NdAl2Ge2 (P-3m1); r2SCAN; states at the Fermi level per eV per atom of its element (Nd 5d) 0.75; states at the Fermi level per eV per atom of its element (Al 3p) 0.12; states at the Fermi level per eV per atom of its element (Ge 4s) 0.035; states at the Fermi level per eV per atom of its element (Ge 4p) 0.12
NaPmSe2 (R-3m); r2SCAN+rVV10; electron density of states mass 1.2 m_e; effective density of conduction states at 300 K 3.5e+19 per cm³; distance to the next conduction band 2.42 eV; hole mass 1.1 m_e; hole density of states mass 2.8 m_e; effective density of valence states at 300 K 1.2e+20 per cm³
Ga4AlSb5 (R3m); r2SCAN+rVV10; nearest neighbours (Ga–Sb) 2.64 Å; nearest neighbours (Al–Sb) 2.65 Å
Sc3ZnN (Cmmm); r2SCAN; resistivity times mean free path along worst axis 91.5 ×10⁻¹⁶ Ω m²
AlRhO3 (P6_3/mmc); HSE06; calculated band gap 3.85 eV
Ca2UH8 (Immm); r2SCAN; field gradient Vzz (Ca) 0.94 ×10²¹ V/m²; field gradient's asymmetry (Ca) 0.01; quadrupole coupling size (Ca) 0.929 MHz; highest NQR line (Ca) 0.199 MHz
K2BeMnCl6 (R32); HSE06; sizes of the largest moments within atomic spheres (Mn) 4.28 μB
CrTaO4 (chromium(III) tantalate) (P2/c); r2SCAN+U; mean spins with what they induce (Cr) 3 μB
AgAuZn3 (Pnma); r2SCAN; plasma frequency 6.60 eV; rms Fermi velocity 10.4 ×10⁵ m/s; resistivity times mean free path 12.4 ×10⁻¹⁶ Ω m²; lowest plasma frequency 6.13 eV; highest plasma frequency 6.85 eV; resistivity times mean free path along best axis 12.1 ×10⁻¹⁶ Ω m²
WMo7 (R-3m); r2SCAN; interband ε2 (0.5 eV) 16; interband ε2 (0.75 eV) 19; interband ε2 (1 eV) 20; interband ε2 (1.25 eV) 18; interband ε2 (1.5 eV) 21; interband ε2 (2 eV) 31
Sr7Sn3N2 (Cmmm); r2SCAN; formation energy -0.81 eV per atom
Cs5CdNi4F15 (P6_3/mmc); HSE06; sizes of the largest moments within atomic spheres (Ni) 1.76 μB
CaPdTeO6 (P-31c); r2SCAN shifted to the HSE06 gap; refractive index at long wavelengths 2.14; electronic permittivity 4.56; refractive index at 589 nm 2.23; birefringence at long wavelengths 0.226; birefringence at 589 nm 0.272; Abbe number 16
CaHfTiPt2 (I-4m2); r2SCAN; shear modulus 40.2 GPa; Young's modulus 108 GPa; Poisson ratio 0.35; density 10.2 g/cm³; hydrostatic bulk modulus 120 GPa; universal anisotropy index 0.14
La2CrTaN5 (P2_1); r2SCAN; mean Bader charge (La) 1.92 e; mean Bader charge (Cr) 1.62 e; mean Bader charge (Ta) 2.46 e; mean Bader charge (N) -1.58 e
YbMg2 (P6_3/mmc); r2SCAN; absorption of a small sphere in water (400 to 700 nm) 26 μm²/μm³; absorption of a small sphere in water (700 to 1350 nm) 2.3 μm²/μm³
Ca2Ru2GeSi (P4mm); r2SCAN; plasma frequency 2.28 eV; rms Fermi velocity 3.48 ×10⁵ m/s; resistivity times mean free path 35.0 ×10⁻¹⁶ Ω m²; lowest plasma frequency 1.23 eV; highest plasma frequency 2.66 eV; resistivity times mean free path along best axis 26.8 ×10⁻¹⁶ Ω m²
HfCo3Si2 (P6/mmm); r2SCAN; absorption of a small sphere in water (400 to 700 nm) 15 μm²/μm³; absorption of a small sphere in water (700 to 1350 nm) 5.6 μm²/μm³
AgRuSbO6 (C2/c); r2SCAN; bulk modulus 103 GPa
MgTiPdZn (F-43m); r2SCAN; electrons per atom (filled shells, Ti 3d) 3.2; band centre from the Fermi level (filled shells, Ti 3d) -1.52 eV; electrons per atom (filled shells, Pd 4d) 9.4; band centre from the Fermi level (filled shells, Pd 4d) -3.61 eV; electrons per atom (filled shells, Zn 3d) 10; band centre from the Fermi level (filled shells, Zn 3d) -7.41 eV
TlCuNpSe3 (Cmcm); r2SCAN+rVV10; electrons per atom (filled shells, Np 5f) 4.0; band centre from the valence band top (filled shells, Np 5f) -0.85 eV; electrons per atom (filled shells, Se 4p) 4.5; band centre from the valence band top (filled shells, Se 4p) -2.47 eV
Na2Co(H2P2O7)2·4H2O (P2_1/m); r2SCAN+U+rVV10; mean Bader charge (Na) 0.90 e; mean Bader charge (Co) 1.50 e; mean Bader charge (H) 0.64 e; mean Bader charge (P) 3.87 e; mean Bader charge (O) -1.47 e
AgHBr3 (P-1); r2SCAN+rVV10; calculated band gap 1.40 eV
TiPd6Pt (P4/mmm); r2SCAN; mean Bader charge (Ti) 1.60 e; mean Bader charge (Pd) -0.22 e; mean Bader charge (Pt) -0.30 e
Ba3AlS5 (I4/mcm); r2SCAN+rVV10; states at the Fermi level per eV per atom of its element (Ba 5d) 0.13; states at the Fermi level per eV per atom of its element (Al 3p) 0.019; states at the Fermi level per eV per atom of its element (S 3p) 1.22
CaMg11Al (C2/m); r2SCAN; nearest neighbours (Mg–Al) 2.91 Å; nearest neighbours (Mg–Mg) 2.91 Å; nearest neighbours (Ca–Mg) 3.62 Å
KBa2CeF8 (I-4m2); r2SCAN+U; mean Bader basin volume (K) 18.7 Å³; mean Bader basin volume (Ba) 24.0 Å³; mean Bader basin volume (Ce) 17.7 Å³; mean Bader basin volume (F) 16.1 Å³
Zr5In6 (Immm); r2SCAN; states at the Fermi level per eV per atom of its element (Zr 4d) 0.85; states at the Fermi level per eV per atom of its element (In 5s) 0.022; states at the Fermi level per eV per atom of its element (In 5p) 0.18
Sc2SnGe (P2_1/m); r2SCAN; nearest neighbours (Sc–Ge) 2.79 Å; nearest neighbours (Sn–Ge) 2.81 Å
Ca3PtGa3Sn2 (P-62m); r2SCAN; formation energy -0.69 eV per atom
PtF6 (platinum(VI) fluoride) (Pnma); HSE06; calculated least direct gap 1.02 eV
Fr2GdF6 (P-62m); r2SCAN; electrons per atom (filled shells, Gd 5d) 0.9; band centre from the Fermi level (filled shells, Gd 5d) -2.03 eV; electrons per atom (filled shells, Gd 4f) 7.0; band centre from the Fermi level (filled shells, Gd 4f) -0.67 eV; electrons per atom (filled shells, F 2p) 5.6; band centre from the Fermi level (filled shells, F 2p) -1.24 eV